Crystal & Space group & Case & Functional & Remark & Result \\
\hline
wurtzite GaN containing 25 at.% ytterbium relative to total cations & - & stress-free, one quasi-random Ga36Yb12N48 cell & DFT-r2SCAN & not checked against measurements & longitudinal sound speed along c at open circuit 6.16 km/s \\
polar orthorhombic (Pca21) Hf0.5Zr0.5O2 with La on 6.25% of the cation sites, Ce on 3.12% of the cation sites and compensating vacancies on 1.56% of the O sites & - & stress-free, one quasi-random Zr15Hf14La2CeO63 cell & DFT-HSE06 & not checked against measurements & mean optical permittivity 4.55 \\
PbS & Fm-3m & (100) cleavage, cut between atomic planes 2.99 Å apart, with Pb and S outermost on both sides & r2SCAN+rVV10 on r2SCAN geometries & not checked against measurements & rigid work of separation (both faces together, unrelaxed) 0.919 J/m²; peak traction (in rigid separation, estimated at r2SCAN's peak opening) 5.63 GPa \\
anion dissociation (CH2Cl⁻ → CHCl⁻ + H, gas phase) & - & - & ωB97M-V//ωB97X-D3(BJ) & not checked against measurements & dissociation energy at 0 K 3.79 eV \\
Si & - & defect pair of selenium on a lattice site and nitrogen in an interstitial position, charge +1, atom: N with 3 Si at 1.71 to 1.76 Å, part of the defect & HSE06 ΔSCF on r2SCAN geometries & such values missed their lab check; one k-point can split like atoms by about 0.3 eV & core-level N 1s binding-energy shift (relative to N on Si's site at charge -1) -0.22 eV \\
acid hydrolysis of the Si–N bond in the silicon nitride cluster model Si(NH2)2F-NHSiH3 by H3O⁺ in aqueous solution & - & 1 further explicit water, etchant at 1 mol/L, an alternative to the lowest path found, associative path & LC-ωPBE-D3(BJ)/SMD//B3LYP-D4 & this method missed its lab check; with so few waters the separated reactants lie too high, so the etchant seems too reactive; ωB97M-V's Si-N barriers are far below those from measured etch rates & Gibbs energy barrier at 25 °C (largest rise from the reactants or any minimum reached first) 78.8 kJ/mol \\
peroxide defect (q = +2) formed by hole self-trapping in amorphous Ga-Zn oxide with Ga:Zn = 2:1 & - & on atoms within a few Å of an O site at the top of the valence band, originally bonded to Zn at 1.86 Å, Zn at 1.87 Å, Zn at 1.90 Å, Fermi level at the conduction band minimum, against the perfect film & DD-PBE0 & a learned potential made the glass; not checked against measurements, and a related check on crystals missed; one site in one model & formation energy (charge +2) 5.95 eV \\
Ge & - & defect pair of antimony on a lattice site and hydrogen in an interstitial position, at the measured lattice, charge 0, C3v symmetry, local vibrational mode: the highest of 2, mainly a stretch of Ge-H & DFT-r2SCAN & the cell may be too small & isotope shift of the harmonic wavenumber (D in place of the defect's H) -500.5 cm-1; harmonic H/D wavenumber ratio (D in place of the defect's H) 1.407 \\
amorphous 3:1:2 indium-gallium-zinc oxide & - & In atom (bonded to 5 O; 3.35 Å from the defect) at an O vacancy holding one H (charge +1; as H on metal; the missing O was bonded to 3 In; nearest metals In at 2.0 Å, In at 2.3 Å, In at 2.5 Å, Zn at 3.6 Å and In at 3.7 Å) & LAK on r2SCAN geometries & such values missed their lab check, which had only other elements; a learned potential made the glass & quadrupole coupling C_Q of ¹¹⁵In 152 MHz \\
1,2,4-triazole adsorbed on amorphous Al2O3 with 7.2 OH per nm² & - & coverage 0.90 per nm², intact & r2SCAN+rVV10 & one small patch, and a learned potential made the glass; the surface is metastable, as it has a lower form & net Bader charge on the adsorbate -0.02 e; vacuum level shift on adsorption -0.29 eV \\
amorphous SiO2 on rutile SnO2(101) & - & Sn atom (bonded to 5 O at 1.97 to 2.12 Å; 1.3 Å into the rutile SnO2 from the interface) in a stack & PBEsol ΔSCF on HSE06 geometries & atoms' shifts narrowly missed their lab check; one small model of the interface & core-level Sn 3d binding-energy shift (relative to the mean line inside the rutile SnO2) 0.77 eV; initial-state part of the Sn 3d shift (relative to the mean line inside the rutile SnO2) 0.77 eV; final-state (screening) part of the Sn 3d shift (relative to the mean line inside the rutile SnO2) 0.00 eV \\
methyl-terminated OSG (SiCOH) with Me/Si ≈ 0.67 (Si27C18O45H54 cell) & - & one Xe atom, at one cell's lowest site, centred 2.93 Å from the nearest atom of the undisturbed glass, closest contact Xe to H 3.07 Å & r2SCAN on r2SCAN+rVV10 geometries & not checked against measurements; the glass is a bond-switching model & solution energy (from the free gas, negative if bound) 0.01 eV \\